[BEEF-vdW] trigonal Sn3SSe3Te2 [P3m1]: volume = 30.6 Å³ per atom